| Compound | System | Functional | Remark | Segregation energy from its most stable site in bulk Ir (negative if bound) (most stable site) [eV] |
|---|---|---|---|---|
| H-decorated Σ3(112)/[1-10] STGB in fcc-Ir | 1.38 solute atoms per nm² | r²SCAN | this method missed its lab check | -0.71 |